Task: estimate the HSE06 on r2SCAN geometries result for an O atom (bonded to 4 In; 2.14 Å from the defect) at interstitial H (charge -1; as H on metal; nearest metals Ga at 1.5 Å, In at 2.3 Å, In at 2.5 Å, In at 3.3 Å and Ga at 3.4 Å) in amorphous In-Ga oxide (In:Ga = 3:1) (remark: such values missed their lab check; a learned potential made the glass; usually not the lowest form at this charge; includes a lasting rearrangement of the glass).
Answer: nuclear quadrupole coupling constant C_Q of ¹⁷O -2.67 MHz